First-principles data

- low-density a-InGaZnO4 model with ρ = 5.53 g·cm⁻³, O atom (neighbours Ga at 1.84 Å (which has 4 O), In at 2.09 Å (5 O), In at 2.10 Å (4 O)), defect-free, quenched sample 3, 1 eV broadening, energy scale calibrated to ZnO's measured peak: r2SCAN with a full core hole (remark: such values missed their lab check; a learned potential made the glass) onset of the O K-edge absorption (where the cross-section reaches 0.25 Mb) 532.17 eV, centroid of the O K-edge absorption (over 528 to 548 eV) 538.19 eV, peak energy of the O K-edge absorption (1st of 2 peaks) 533.4 eV, peak energy of the O K-edge absorption (2nd of 2 peaks) 535.7 eV